* NbS₂ (niobium disulphide) (R-3m): r2SCAN+rVV10 lattice parameter a 3.375 Å, lattice parameter c 18.21 Å, ρ 4.353 g/cm³, ⟨dNN⟩ 2.476 Å; vs experiment: NbS2 (R3m): density = 4.54 g/cm³
* CoMnCaP₂ (I-4m2): DFT-HSE06 enthalpy of formation -0.43 eV atom⁻¹
* BiLi₁₂Sb₃ (Pm-3m): DFT-PBEsol directionally averaged lattice thermal conductivity κL at 300 K 2.294 W m⁻¹ K⁻¹, mean κ_lat of the monoisotopic crystal at T = 300 K 2.309 W m⁻¹ K⁻¹
* WTiSi₂C₄ (P3m1): PET-OMAD-S (machine-learned potential) lowest zone-center optical phonon frequency (negative if imaginary) 90.32 cm^-1